Calculations on a C atom (in C8H25N4Sn; bonded to 3 H and N; C-N 1.45 Å; one of 6 alike) of reacted Sn(NMe2)4 (turned into C8H25N4Sn (with H from the slab, on Hf and O)) on hydroxylated monoclinic (-111) HfO2 with surface densities of 2.3 × 10¹⁴ cm⁻² terminal OH, 2.3 × 10¹⁴ cm⁻² bridging OH and 2.3 × 10¹⁴ cm⁻² H2O (adsorbate coverage of 0.76 per nm²) with r2SCAN on r2SCAN+rVV10 geometries (remark: other products may be lower) yield a Bader charge of C (ground state) of 0.40 e, a Bader charge of C (with the core hole, counting its charge) of -0.75 e, an adsorbate's gain of Bader electrons with the core hole (which overstates the charge transfer) of 0.10 and a range of the initial-state C 1s shifts over the like atoms (highest less lowest) of 0.25 eV.